Computed values

N4ScZr3 (Pm-3m, no. 221) by RPBE -> mean density of states in a window of roughly ±0.4 eV centred on EF 0.299 states/eV per atom
HfS2Te (P21/m, no. 11), neutral Te monovacancy, 32-atom cell by PBE -> mean density of states in a window of roughly ±0.4 eV centred on EF 0.055 states/eV per atom
Au, substitutional Co impurity, 3.7% Co by WC -> mean density of states in a window of roughly ±0.4 eV centred on EF 0.384 states/eV per atom, spin polarization P close to the Fermi level -32.80 %, total spin moment ms of the cell 1.288 μ_B, maximum local spin moment 1.700 μ_B
FeB-type HfSi (Pnma, no. 62), neutral Si on the Hf site, 32-atom cell by AM05 -> mean density of states in a window of roughly ±0.4 eV centred on EF 0.351 states/eV per atom
Ir3Se4Te4 (P-1, no. 2) by PBEsol -> mean density of states in a window of roughly ±0.4 eV centred on EF 0.343 states/eV per atom
C6Hf5Nb (P-3m1, no. 164), neutral Hf monovacancy (site 3 of 3), 48-atom cell by r²SCAN+rVV10 -> mean density of states in a window of roughly ±0.4 eV centred on EF 0.196 states/eV per atom
C2SiTaTi2 (P-6m2, no. 187), substitutional W on the Ti site (6-fold site), 25% W by PBE -> mean density of states in a window of roughly ±0.4 eV centred on EF 0.401 states/eV per atom
C3NbTaV (P3m1, no. 156), neutral Ta on the Nb site, 24-atom cell by PBEsol -> mean density of states in a window of roughly ±0.4 eV centred on EF 0.390 states/eV per atom